Simulation summary

At the r²SCAN+rVV10 level, a dangling bond of N3≡Ga• type near the SiO$_2$ interface with both polar faces of Al$_{0.25}$Ga$_{0.75}$N (0.6 Å into the Al0.25Ga0.75N from interface 1, the metal face, (0001), of Al0.25Ga0.75N against SiO2, total charge 0, reaction: among the atoms of Ga-H + H2O, a step that breaks Ga-H, Ga-O and O-H and forms Al-O, Ga-O and H-H) (remark: one path at one site in one model; may include a change elsewhere in the stack; not checked against measurements) shows an energy of the initial state relative to the neutral passivated site alone and H2O in the gas of -1.76 eV and an energy of the final state relative to the neutral passivated site alone and H2O in the gas of -0.83 eV.
According to HISS, a Ga dangling bond backed by two As atoms and one O atom near the Al$_2$O$_3$ interface with the cation-terminated (001) face of In$_{0.5}$Ga$_{0.5}$As (0.5 Å into the In0.5Ga0.5As from interface 2, the lower cation-terminated (001) face of In0.5Ga0.5As against Al2O3, total charge 0, reaction: Ga-F + H2O → Ga-OH + HF) (remark: one path at one site in one model; an end point may not be fully relaxed; the path dips below its start; not checked against measurements) has an energy of the initial state relative to the neutral passivated site alone and H2O in the gas of 0.38 eV.
At the DFT (r2SCAN) level, the •Si≡O3 defect near the SiO$_2$/Si(001) interface (3.1 Å into the amorphous SiO2 from interface 1, total charge 0, reaction: Si-Cl + H2O → Si-OH + HCl) (remark: one path at one site in one model; the reactants have a lower arrangement; not checked against measurements) shows an energy of the initial state relative to the neutral passivated site alone and H2O in the gas of 0.24 eV.
At the hybrid DFT (HSE06) level, trivalent Si center back-bonded to two N atoms and one O atom near the Si(001)/Si$_4$O$_5$N$_2$ interface (1.9 Å into the amorphous Si4O5N2 from interface 1, total charge 0, reaction: Si-Cl + H2O → Si-OH + HCl) (remark: one path at one site in one model; not checked against measurements) shows an energy of the initial state relative to the neutral passivated site alone and H2O in the gas of -0.16 eV and an energy of the final state relative to the neutral passivated site alone and H2O in the gas of -0.49 eV.